First-principles data

Task: estimate the r²SCAN result for Zr4C2BiP (space group P-6m2, #187).
Answer: volume 17 Å³/atom

Task: estimate the r²SCAN result for Co9MoV2 (space group R3m, #160).
Answer: electrons per atom (filled shells, V 3d) 3.9, band centre from the Fermi level (filled shells, V 3d) -2.59 eV, electrons per atom (filled shells, Mo 4d) 5.4, band centre from the Fermi level (filled shells, Mo 4d) -3.65 eV, electrons per atom (filled shells, Co 3d) 7.9 and band centre from the Fermi level (filled shells, Co 3d) -2.22 eV

Task: estimate the r²SCAN result for RuAsP (space group Pmn2_1, #31).
Answer: electrons per atom (filled shells, P 3p) 3.3 and band centre from the valence band top (filled shells, P 3p) -3.71 eV

Q: What does r²SCAN give for NbO2 (space group I4_1/amd, #141)?
A: The nearest neighbours (Nb–O) is 2.01 Å.

Q: What does r2SCAN+rVV10 give for AlGaCdTeS3 (space group P1, #1)?
A: The formation energy is -0.8 eV/atom.

Q: What does r²SCAN give for Sc2KRbS4 (space group P-6m2, #187)?
A: The distance to the next valence band is 0.00 eV.

Q: What does HSE give for PaCu2Ba2S5 (space group C2/m, #12)?
A: The calculated least direct gap is 1.31 eV.

Q: What does r²SCAN give for CdAuCe (space group P-62m, #189)?
A: The sizes of spin moments (with spin-orbit coupling, Ce) is 0.94 μB and the net spin moment (with spin-orbit coupling) is 1.04 μB per formula unit.